Simulation summary

- ordered Pd2Ge0.5Si0.5 [C2/m]: PBEsol formation energy per atom -0.56 eV per atom
- beta-mercury(II) sulfide: PBE formation energy per atom -0.19 eV per atom [experimental value: formation enthalpy = -53.6 kJ/mol (metacinnabar, 298.15 K)]
- ordered Ga0.5Al0.5N [Cm]: optB88-vdW (remark: doubtful: it includes the strain energy of another functional's geometry) formation energy per atom -1.17 eV per atom
- IrWO5 [I4mm]: LAK (remark: doubtful: it includes the strain energy of another functional's geometry) formation energy per atom -1.37 eV per atom